Within DFT (r2SCAN), hexagonal BaAlSi (P-6m2) is found to have a lattice constant a of 4.302 Å, a lattice constant c of 5.211 Å, a density of 3.825 g/cm³, a mean distance to the nearest neighbour of 2.856 Å and a shortest distance between two atoms of 2.484 Å. Within DFT (PBE), the (010) surface of Nb2AsP (Imm2) (3.4 Å film) (remark: doubtful: the gap is so narrow that the bands may be crossed or inverted) is found to have a calculated band gap of 0.07 eV.